{"formula": "β-ZrF4 (-111) surface", "case": "top Zr atom (originally bonded to 6 F) carrying 4 H (the surface has 4 F fewer), surface area of 1.80 nm² per cell", "xc": "r²SCAN+rVV10", "Bader charge of the Zr atom [e]": 2.54, "total Bader charge of the ligands [e]": -2.03, "outward displacement of the Zr atom [Å]": -0.07, "length of the Zr atom's shortest bond to the surface [Å]": 2.09, "number of the Zr atom's remaining bonds to the surface": 3}